1. ZnTe (zinc telluride), silicon substituting for zinc: r2SCAN+rVV10 with HSE06 band edges (remark: a charge may not be stable) minimum stable charge state -2 e
2. Ru (0001), bare, reaction MoO2Cl2 → MoOCl2* + O* at a full inhibitor layer of butylphosphonic acid (bound by BuPO3H2 → PC4H10O3* + ½ H2; 5.7 per nm²), 1.57 nm² cell, gas at 10 Pa: transition-state theory on optB88-vdW//r2SCAN+rVV10 (remark: not checked against measurements; an inhibitor lifts off the surface, over an unknown barrier; from a constrained structure, not a true saddle; includes a rearrangement of the surface; other bonds change too; the adsorbed precursor is ionized, so this holds only at about one per cell; the inhibitors move aside, over an unknown barrier; the product can fall back, so it assumes a further step that takes 1 s; the reference layer relaxed to a lower form; the top may be a constrained point on the way into the layer; with estimated vibrations) log10 of the net turnover frequency in s⁻¹ at 250 °C, neglecting competing reactions -11.8, log10 of the net turnover frequency in s⁻¹ at 400 °C, neglecting competing reactions -11.6, log10 of the net turnover frequency in s⁻¹ at 550 °C, neglecting competing reactions -12.0